Simulation summary

crystal & symmetry & method & total magnetic moment per atom [μB per atom] \\
\hline
Zr2Ra3O7 & I4/mmm & DFT-r2SCAN & 0.00 \\
In4AsP3 & Amm2 & DFT-r2SCAN & 0.00 \\
Zn4P6ON12 & I-43m & r2SCAN+rVV10 & 0.00 \\
W4Nb4Ta & I4/mmm & DFT-r2SCAN & 0.00 \\